First-principles data

Compound	Symmetry	Case	measured	Theory	Remark	Result
CsSnCl2Br	Cm	-	-	SOGGA	doubtful	relative permittivity εr (electronic contribution, averaged over directions) 4.608; mean long-wavelength refractive index 2.147
SrNiSeO6	P312	under an applied pressure of 6 GPa	-	PBEsol	doubtful	relative permittivity εr (electronic contribution, averaged over directions) 5.920; mean long-wavelength refractive index 2.433
ordered Mg0.5Cd0.5F2	I4_1md	-	-	PBEsol	-	relative permittivity εr (electronic contribution, averaged over directions) 2.350; mean long-wavelength refractive index 1.533; birefringence n∥ − n⊥ relative to the optic axis 0.029
Rb2PbBrI3	Immm	-	-	LDA	doubtful	relative permittivity εr (electronic contribution, averaged over directions) 4.418; mean long-wavelength refractive index 2.102
Cs2TiIBr4Cl	I4mm	-	-	r2SCAN	-	relative permittivity εr (electronic contribution, averaged over directions) 3.639; mean long-wavelength refractive index 1.908
indium sulphide	C2/m	+3% (001) biaxial strain, out-of-plane dimension fixed	In2S3 (γ, P-3m1): refractive index 3.06 (300 K, As-doped); unstrained In2S3 (I41/amd): electronic permittivity 6.5	r²SCAN+D3(BJ)	-	relative permittivity εr (electronic contribution, averaged over directions) 6.963; mean long-wavelength refractive index 2.639
KBrCl2	R-3m	-	-	AM05	-	relative permittivity εr (electronic contribution, averaged over directions) 2.586; mean long-wavelength refractive index 1.608; birefringence n∥ − n⊥ relative to the optic axis 0.567
Sr3PbS4	Pm-3m	-	-	PBEsol	-	relative permittivity εr (electronic contribution, averaged over directions) 7.748; mean long-wavelength refractive index 2.784; birefringence n∥ − n⊥ relative to the optic axis 0.000
ordered In0.5Al0.5S0.5Te0.25Se0.25	Pm	-	-	PBEsol	-	relative permittivity εr (electronic contribution, averaged over directions) 11.23; mean long-wavelength refractive index 3.351
AgLiTe	Pnma	at the lattice parameters of NaLiTe	-	PBEsol	doubtful	relative permittivity εr (electronic contribution, averaged over directions) 8.742; mean long-wavelength refractive index 2.957
Rb2AuCuSe2	C2/m	+2% uniaxial strain along [100], other dimensions held	-	r²SCAN+D3(BJ)	-	relative permittivity εr (electronic contribution, averaged over directions) 4.373; mean long-wavelength refractive index 2.091
In2SnTe4S	P1	-	-	r2SCAN	doubtful: it relaxed to a cell whose proportions differ from the given one's by over 8%	relative permittivity εr (electronic contribution, averaged over directions) 7.591; mean long-wavelength refractive index 2.755
SbInF6	R-3	-	-	EV93	-	relative permittivity εr (electronic contribution, averaged over directions) 2.687; mean long-wavelength refractive index 1.639; birefringence n∥ − n⊥ relative to the optic axis 0.036
Cs2KInBr2Cl2	P2/m	-	-	PBEsol	-	relative permittivity εr (electronic contribution, averaged over directions) 3.090; mean long-wavelength refractive index 1.758
ordered In0.5Al0.5S	Ima2	-	-	PBEsol	-	relative permittivity εr (electronic contribution, averaged over directions) 8.857; mean long-wavelength refractive index 2.976
Sr4SbTe2Cl	I4/mmm	+2.4% biaxial strain in the (100) plane	-	PBEsol	doubtful	relative permittivity εr (electronic contribution, averaged over directions) 6.365; mean long-wavelength refractive index 2.523